Calculated properties

WS2, 2D sheet, biaxial strain ε∥ = -2% by GFN1-xTB (tight binding) => wavenumber of the lowest-lying optical phonon at the Brillouin zone centre (negative if imaginary) 314.4 cm-1
ordered AlP0.75As0.25 [Amm2], +2% biaxial (001) strain at constant perpendicular cell length by DFT-PBE => wavenumber of the lowest-lying optical phonon at the Brillouin zone centre (negative if imaginary) 92.42 cm-1, direction-averaged optical dielectric constant 8.599, static refractive index n(0) averaged over directions 2.932
rutile GeO2, P = 6 GPa by TPSS => wavenumber of the lowest-lying optical phonon at the Brillouin zone centre (negative if imaginary) 128.5 cm-1
ordered Sn0.125Si0.875 [Amm2] by GFN1-xTB (tight binding) => wavenumber of the lowest-lying optical phonon at the Brillouin zone centre (negative if imaginary) 46.89 cm-1
PbGeSi4N8 [I-4] by GFN1-xTB (tight binding) => wavenumber of the lowest-lying optical phonon at the Brillouin zone centre (negative if imaginary) 112.5 cm-1
ordered Cd0.5Hg0.5S0.5Se0.5 [P3m1] by PET-OMAD-S+D3(BJ) (machine-learned potential) => wavenumber of the lowest-lying optical phonon at the Brillouin zone centre (negative if imaginary) 21.85 cm-1
KLiVF6 [F-43m] by PET-OMat-S (machine-learned potential) => wavenumber of the lowest-lying optical phonon at the Brillouin zone centre (negative if imaginary) 71.84 cm-1
ScInGaN3 [Cm] by PET-OMAD-S (machine-learned potential) => wavenumber of the lowest-lying optical phonon at the Brillouin zone centre (negative if imaginary) 88.68 cm-1
BeF2 [Ibam] by PET-OMAD-S+D3(BJ) (machine-learned potential) => wavenumber of the lowest-lying optical phonon at the Brillouin zone centre (negative if imaginary) 100.4 cm-1
MgZnO2 [P3m1], +1% biaxial strain in the (0001) plane by PBEsol+D3 => wavenumber of the lowest-lying optical phonon at the Brillouin zone centre (negative if imaginary) 131.3 cm-1
SnSi2C3 [P3m1], (0001) biaxial strain, ε = -2% by PET-OMAD-S (machine-learned potential) => wavenumber of the lowest-lying optical phonon at the Brillouin zone centre (negative if imaginary) 131.1 cm-1
Nb2MnCo3 [P63/mmc] by PET-OMat-S (machine-learned potential) => wavenumber of the lowest-lying optical phonon at the Brillouin zone centre (negative if imaginary) 83.41 cm-1
LaB6 [Pm-3m] by MACE-MPA-0 (machine-learned potential) => wavenumber of the lowest-lying optical phonon at the Brillouin zone centre (negative if imaginary) 161.4 cm-1
ordered Cd0.5Zn0.5Se0.5Te0.5 [P3m1], (0001) biaxial strain, ε = -1% by DFT-PBEsol => wavenumber of the lowest-lying optical phonon at the Brillouin zone centre (negative if imaginary) 33.58 cm-1
chalcopyrite CdSiAs2 by DFT (r2SCAN) => wavenumber of the lowest-lying optical phonon at the Brillouin zone centre (negative if imaginary) 51.13 cm-1
Sc2YAlN4 [Cm] by PET-OMat-S (machine-learned potential) => wavenumber of the lowest-lying optical phonon at the Brillouin zone centre (negative if imaginary) 166.7 cm-1
Na3PSe4 [I-43m], constrained to the Na3SbSe4 lattice by DFT-PBE => wavenumber of the lowest-lying optical phonon at the Brillouin zone centre (negative if imaginary) 47.72 cm-1, direction-averaged optical dielectric constant 4.866, static refractive index n(0) averaged over directions 2.206, optical birefringence (extraordinary minus ordinary) 0.000
MgW [Cmmm], +1.5% biaxial strain in the (001) plane by DFT (LDA) => wavenumber of the lowest-lying optical phonon at the Brillouin zone centre (negative if imaginary) 113.5 cm-1
Sr3CdF8 [Pm-3m] by PET-MAD-S 1.6 (machine-learned potential) => wavenumber of the lowest-lying optical phonon at the Brillouin zone centre (negative if imaginary) 51.60 cm-1
ordered Sn0.5Ge0.5O2 [Cmmm], (001) biaxial strain, ε = +3% by SevenNet-l3i5 (machine-learned potential) => wavenumber of the lowest-lying optical phonon at the Brillouin zone centre (negative if imaginary) 141.4 cm-1
ThRh2Si2 [I4/mmm], (100) biaxial strain, ε = -1.2% by DFT-PBEsol => wavenumber of the lowest-lying optical phonon at the Brillouin zone centre (negative if imaginary) 120.1 cm-1
MoSeTe, sheet, -0.75% uniaxial strain in its plane, at right angles to a shortest lattice vector by DFT-PBE => wavenumber of the lowest-lying optical phonon at the Brillouin zone centre (negative if imaginary) 133.1 cm-1
WRu2 [Fd-3m] by PET-MAD-S 1.6 (machine-learned potential) => wavenumber of the lowest-lying optical phonon at the Brillouin zone centre (negative if imaginary) -130.2 cm-1
CsLiCrO4 [F-43m] by PBE+U => wavenumber of the lowest-lying optical phonon at the Brillouin zone centre (negative if imaginary) -42.31 cm-1
ordered Hf0.5Zr0.5O2 [P-4m2], uniaxial strain ε = -1.6% along [110] by DFT-PBEsol => wavenumber of the lowest-lying optical phonon at the Brillouin zone centre (negative if imaginary) 103.6 cm-1, direction-averaged optical dielectric constant 5.362, static refractive index n(0) averaged over directions 2.316
B3N2As [P63/mmc] by rVV10 => wavenumber of the lowest-lying optical phonon at the Brillouin zone centre (negative if imaginary) -413.0 cm-1
ordered Na0.25Li0.75H2N [C2], P = 3 GPa by DFT-PBEsol => wavenumber of the lowest-lying optical phonon at the Brillouin zone centre (negative if imaginary) -37.62 cm-1
NiO, 2D sheet, biaxial strain ε∥ = -2% by PET-OMat-S (machine-learned potential) => wavenumber of the lowest-lying optical phonon at the Brillouin zone centre (negative if imaginary) 236.0 cm-1
ordered Hf0.5Ti0.5N [P-6m2] by SevenNet-0 (machine-learned potential) => wavenumber of the lowest-lying optical phonon at the Brillouin zone centre (negative if imaginary) 162.6 cm-1
AuAg3 [Cmmm] by DFT-PBE => wavenumber of the lowest-lying optical phonon at the Brillouin zone centre (negative if imaginary) 62.48 cm-1
Sr2SnTiO6 [Pmm2] by DFT-PBE => wavenumber of the lowest-lying optical phonon at the Brillouin zone centre (negative if imaginary) -155.1 cm-1, direction-averaged optical dielectric constant 4.846
BaSrTi2O6 [Amm2], -1.5% uniaxial strain along [001] by DFT-PBEsol => wavenumber of the lowest-lying optical phonon at the Brillouin zone centre (negative if imaginary) -126.4 cm-1, direction-averaged optical dielectric constant 6.366, static refractive index n(0) averaged over directions 2.523 [expt.: Ba0.5Sr0.5TiO3 (alloy, Pm-3m): electronic permittivity = 5.43 (298 K, square of refractive index, film deposited at 25% OMR, refractive index squared), refractive index = 2.45 (film, at 470 nm, 298 K)]